We ran WC on Sr3As2 (space group P-3m1) (remark: doubtful: it relaxed to a cell whose proportions differ from the given one's by over 8%) and found that its Debye temperature from elastic constants is 171.3 K. We ran PET-OMAD-S (machine-learned potential) on BZr2 (space group No. 166) and found that its lowest q = 0 optical phonon frequency ν_opt (minus sign if imaginary) is 46.51 cm⁻¹. When H6Li3NaRb2 (space group No. 5) is calculated with r2SCAN meta-GGA, the volume per atom is 14.5 Å³/atom. When F2Sr2Te2Zn (space group No. 115) is calculated with mBEEF, the volume per atom is 24.6 Å³/atom. When CaO6SW (space group No. 143) is calculated with rMS-RPBEl, the effective mass of electrons is 2.05 m_e. We ran HISS+SOC on Bi6CaIn3Sr2 (space group No. 12) and found that its calculated E_g is 0.00 eV. We ran LDA (VWN) on MoRu2Si (space group P4/mmm) and found that its mean density of states in a window of roughly ±0.2 eV centred on E_F is 0.614 states/eV per atom and its Fermi velocity averaged over the Fermi surface is 5.084 10⁵ m/s. We ran mBEEF on InGaS2 (space group I4/mcm) and found that its volume per atom is 23.5 Å³/atom. We ran r2SCAN meta-GGA on Cu2Ga2SeTe3 (space group No. 5) and found that its ΔE_f is -0.40 eV/atom. When CdSiP2 (space group I-42d) (+2.4% uniaxial strain along [110]) is calculated with DFT (PBEsol), the energy relative to the unstrained structure is 3.706 meV/atom and the applied uniaxial stress (σ > 0 for tension) is 2.336 GPa. We ran PBEsol on HSE06 bands + spin-orbit coupling on 3R-molybdenum diselenide ((0001) in-plane biaxial strain of +1.2%) and found that its isotropic average of the electron mobility at T = 300 K is 153.7 cm² V⁻¹ s⁻¹, its electron mobility μ_n (avg. in strained plane, T = 300 K) is 229.8 cm² V⁻¹ s⁻¹, its electron mobility perpendicular to the strained plane at 300 K is 1.505 cm² V⁻¹ s⁻¹, its μ_h (300 K, directional average) is 214.3 cm² V⁻¹ s⁻¹ and its average hole mobility in the strained plane at 300 K is 269.4 cm² V⁻¹ s⁻¹. In experiments on MoSe2 (P63/mmc), the electron mobility is 15 cm²/(V s) (298 K, n-type). We ran r2SCAN meta-GGA on KNa2ZnH5 (space group Immm) and found that its ΔE_f is -0.18 eV/atom.